1. MoSi<sub>2</sub> [I4/mmm], Ag<sub>Mo</sub> defect: RPBE (remark: not checked against measurements) formation energy relative to that of Ag's most stable site (extreme Mo-rich limit, where a native defect costs no energy) 4.64 eV, formation energy relative to that of Ag's most stable site (extreme Si-rich limit, where a native defect costs no energy) 0.00 eV, formation energy relative to that of Ag's most stable site (chemical potentials midway between their two extremes) 0.62 eV
2. gaseous AlCl2(NEtMe), name: dichloro(ethylmethylamido)aluminium: ωB97M-V//ωB97X-D3(BJ) (remark: not checked against measurements) adiabatic ionization energy 8.27 eV, adiabatic electron affinity 0.60 eV, anion vertical detachment energy 1.72 eV
3. H<sub>2</sub>* + Cl* → HCl* + H* on CoSi<sub>2</sub> (110), mixed Co–Si terminated surface: harmonic transition-state theory on RPBE//rev-vdW-DF2 log10 of the forward rate constant in s⁻¹ (200 °C, per site at unit coverages) 1.7, log10 of the forward rate constant in s⁻¹ (300 °C, per site at unit coverages) 3.6, log10 of the forward rate constant in s⁻¹ (400 °C, per site at unit coverages) 5.0, log10 of the backward rate constant in s⁻¹ (300 °C, per site at unit coverages) 9.9
4. ScCl adsorbed on Al<sub>3</sub>Sc(111) exposing both Al and Sc atoms: optB88-vdW//rev-vdW-DF2 (remark: the same calculation in rev-vdW-DF2 missed its lab check) formation energy (against Sc(s), HCl(g) and H2(g)) -2.38 eV